{"compound": "AgF₄NaO₄V₂", "space_group": "P2/c", "system": "Zr on the vanadium site, 1 in 8", "method": "r2SCAN+D3(BJ)", "net μ_spin per cell [Bohr magnetons]": 1, "highest spin magnetic moment among all atomic sites [Bohr magnetons]": 0.342}
{"compound": "CaGeO3", "space_group": "C2/c", "system": "neutral Ca-on-Ge antisite, 40-atom cell", "method": "SOGGA", "net μ_spin per cell [Bohr magnetons]": 2, "highest spin magnetic moment among all atomic sites [Bohr magnetons]": 0.600}
{"compound": "Al₂O₄Sr", "space_group": "P6₃", "system": "P on the O site (site 2 of 4), 1 in 24", "method": "MS-PBEl", "net μ_spin per cell [Bohr magnetons]": 1, "highest spin magnetic moment among all atomic sites [Bohr magnetons]": 0.327}
{"compound": "O₅Sc₂V", "space_group": "I4̄", "system": "Al on the vanadium site (4-fold site), 1 in 5", "method": "HLE17", "net μ_spin per cell [Bohr magnetons]": 2.995, "highest spin magnetic moment among all atomic sites [Bohr magnetons]": 0.877}
{"compound": "GePt₂SiTi₂", "space_group": "R3m", "system": "neutral Ge vacancy (site 2 of 2), 48-atom cell", "method": "r2SCAN+D3(BJ)-ATM", "remark": "doubtful", "net μ_spin per cell [Bohr magnetons]": 0.222, "highest spin magnetic moment among all atomic sites [Bohr magnetons]": 0.076}
{"compound": "Fe₂MnNi₂", "space_group": "R3̄m", "system": "Ru on the Fe site, 1 in 14", "method": "AM05", "remark": "doubtful", "net μ_spin per cell [Bohr magnetons]": 64.76}
{"compound": "Cd₃S₃SeZn", "space_group": "Cm", "system": "Cu on the Zn site, 1 in 4", "method": "GGA-PBEsol", "remark": "doubtful: the moment doesn't fit the electron count, so bands are partly filled on this k-mesh", "net μ_spin per cell [Bohr magnetons]": 0.555, "highest spin magnetic moment among all atomic sites [Bohr magnetons]": 0.163}
{"compound": "MnHfF6", "space_group": "Fm-3m", "system": "neutral Mn vacancy, 32-atom cell", "method": "GGA-PBEsol", "net μ_spin per cell [Bohr magnetons]": 13, "highest spin magnetic moment among all atomic sites [Bohr magnetons]": 3.757}
{"compound": "Al₃As₂Sb", "space_group": "P6₃mc", "system": "neutral Al vacancy (next to 4 As), 48-atom cell", "method": "AK13", "remark": "doubtful: the moment doesn't fit the electron count, so bands are partly filled on this k-mesh", "net μ_spin per cell [Bohr magnetons]": 2.109, "highest spin magnetic moment among all atomic sites [Bohr magnetons]": 0.251}
{"compound": "NiO", "space_group": "Fm-3m", "system": "Au substituting for Ni, 12.5% Au", "method": "HSE", "remark": "not the ground state; doubtful", "net μ_spin per cell [Bohr magnetons]": 11, "highest spin magnetic moment among all atomic sites [Bohr magnetons]": 1.747}
{"compound": "Co₄Fe₃Pd₃", "space_group": "P3m1", "system": "Cu on the Pd site (site 3 of 3), 11.1% Cu", "method": "GGA-PBEsol", "remark": "doubtful: differences from other cells or methods may come from unequal k-meshes, smearings or other settings", "net μ_spin per cell [Bohr magnetons]": 46.84}
{"compound": "half-Heusler GePtTi", "system": "Mo on the Ge site, 25% Mo", "method": "DFT-LDA", "remark": "doubtful: the moment doesn't fit the electron count, so bands are partly filled on this k-mesh", "net μ_spin per cell [Bohr magnetons]": 0.632, "highest spin magnetic moment among all atomic sites [Bohr magnetons]": 0.327}
{"compound": "HfPt2S3Se3", "space_group": "P3m1", "system": "Br substituting for S (site 1 of 3), 1 in 12", "method": "rVV10", "remark": "doubtful", "net μ_spin per cell [Bohr magnetons]": 1, "highest spin magnetic moment among all atomic sites [Bohr magnetons]": 0.159}
{"compound": "Hf₂S₅SeSn", "space_group": "P3m1", "system": "P on the Se site, 1 in 4", "method": "vdW-DF2", "remark": "doubtful: the moment doesn't fit the electron count, so bands are partly filled on this k-mesh", "net μ_spin per cell [Bohr magnetons]": 0.750, "highest spin magnetic moment among all atomic sites [Bohr magnetons]": 0.238}
{"compound": "fergusonite LuO₄Ta", "space_group": "C2/c", "system": "Zn on the Ta site, 1 in 4", "method": "OFR2", "net μ_spin per cell [Bohr magnetons]": 3, "highest spin magnetic moment among all atomic sites [Bohr magnetons]": 0.651}
{"compound": "Cd₄SSe₇Zn₄", "space_group": "P3m1", "system": "neutral F interstitial defect, 48-atom cell", "method": "r2SCAN+D3(BJ)-ATM", "remark": "doubtful", "net μ_spin per cell [Bohr magnetons]": 0.222, "highest spin magnetic moment among all atomic sites [Bohr magnetons]": 0.044}